First-principles data

When the reaction [C5H6O2]H* + Ti(NMe2)4 → [C5H6O2]Ti(NMe2)3* + HNMe2 (Ti(NMe2)4 = tetrakis(dimethylamido)titanium) at a full inhibitor layer of acetylacetone (enol) (bound by Hacac → C5H7O2* + ½ H2; 2.5 per nm²) on pristine Ru(0001) (1.57 nm² cell) is calculated with rev-vdW-DF2//r2SCAN+rVV10 (remark: not checked against measurements), the ΔETS (vs. separated reactants) is -0.13 eV, the activation barrier from the adsorbed state is 0.65 eV, the final-state energy with products adsorbed, relative to reactants at infinite separation is -0.67 eV and the reaction energy from the separated reactants to the separated products is -0.36 eV.